DFT results

Formula	Symmetry	Functional	Remark	Net magnetic moment [μB per atom]
TiMnBa4O8	Cmmm, no. 65	r2SCAN+U	-	0.00
BeHg3S4	I-42m, no. 121	r2SCAN meta-GGA	-	0.00
Pd10Ba2H	Cmm2, no. 35	r2SCAN meta-GGA	-	0.00
Li4IrO4	I4/m	r2SCAN meta-GGA	-	0.00
Co5Mn	P-62m, no. 189	r2SCAN meta-GGA	-	2.09
Au3Rh3Sc2	Pmmm, no. 47	r2SCAN+rVV10	-	0.00
CdMg3S4	Pmn2_1, no. 31	r2SCAN meta-GGA	-	0.00
Nb7FeLi24O32	R3m, no. 160	r2SCAN meta-GGA	the magnetic order is undecided	0.05
InNbO4	P2/c	HSEsol	-	0.00
Cu4Tm3Ge4	Immm, no. 71	r2SCAN meta-GGA	4f moments left out	0.00
Sn4RhLi	I4/mcm, no. 140	r2SCAN meta-GGA	-	0.00
Ga4Ti3	P2/m, no. 10	r2SCAN meta-GGA	the magnetic order is undecided	0.00